Simulation summary

Calculations on InAl3As3P (Amm2) with DFT (LDA) yield a calculated lowest direct bandgap of 1.062 eV.
With DFT-PBEsol, we obtain for Ta2Ag2C (R-3m) a DOS within ~0.2 eV of E_F of 0.545 states/eV per atom, a G_H of 51.35 GPa, a Hill-averaged Young's modulus of 139.9 GPa, an elastic constant C11 of 251.6 GPa, an elastic constant C12 of 148.3 GPa and an elastic constant C13 of 119.2 GPa.
Calculations on BaCuTiH6 (F-43m) with DFT-PBEsol yield a volume of 12.0 Å³ per atom.
Calculations on Pb2CGe (R3m) (uniaxially strained by -1.5% along [0001]) with DFT-r2SCAN yield a DOS within ~0.2 eV of E_F of 0.208 states/eV per atom, an avg. Fermi velocity v_F of 5.473 10⁵ m/s, an E_strain of 1.782 meV atom⁻¹ and a uniaxial stress σ (positive in tension) of -1.451 GPa.
Calculations on Mg2HgS2Te (Cmc21) with GLLB-SC yield a calculated E_g of 3.05 eV.
Calculations on Nb8Fe (Fmmm) with MS0 yield a DOS within ~0.2 eV of E_F of 0.976 states/eV per atom.
With MS-B86bl, we obtain for ZrPd2NiSi4 (Pm) (biaxial ε_∥ = +2.25%, (100) plane) a DOS within ~0.2 eV of E_F of 0.388 states/eV per atom.
With WC, we obtain for CaAg6Sn2 (P4/mmm) a DOS within ~0.2 eV of E_F of 0.301 states/eV per atom.